Computed values

B3LYP-D4/C-PCM with no outer waters run on aqueous [Co(H2PO4)2(H2O)4]⁺, octahedral, singlet, ligand bound by 2 phosphoryl O, protonated at phosphoryl O ×4; ligand, in any protonation state: phosphate finished: minimum Co–O(phosphoryl) bond distance = 1.889 angstrom, longest cobalt–phosphoryl O bond length = 1.894 angstrom, distance from Co to the nearest coordinated water oxygen = 1.922 angstrom, longest Co–OH2 bond length = 1.935 angstrom